crystal; space group; functional; remark; enthalpy of mixing ΔH_mix from the Cmc21 end members CuBiTe3 and AuBiTe3 [meV per atom]
Bi2AuCuTe6; Cm, monoclinic; PBE0-1/3; doubtful: it includes the strain energy of another functional's geometry; 1.232